Computed values

At the LDA level, Br incorporated on the Se sublattice (next to 1 Hg and 3 Mg) in MgHgSe2 [R3m] (1 in 14) (remark: doubtful: it includes the strain energy of another functional's geometry) shows a substitutional energy of -0.06 eV. According to LDA, N incorporated on the C sublattice in zinc blende titanium carbide (12.5% N) has a theoretical largest energy gap near the Fermi level of 0.317 eV and a theoretical HOMO-LUMO energy gap ΔEHL of 0.000 eV. According to PET-OMat-S+D3(BJ) (machine-learned potential), a neutral W-site vacancy in WMoSSe3 [P3m1] (under -2% of biaxial strain in the (0001) plane, 24-atom cell, from the pure elements) has an E_form of 5.01 eV. At the PBE level, CuSnAs2 [I-42d] shows a cell length a of 5.824 angstrom, a lattice constant c of 11.67 angstrom, a density ρ of 5.575 g/cm³, a mean nearest-neighbour distance of 2.460 angstrom and a smallest interatomic separation of 2.390 angstrom.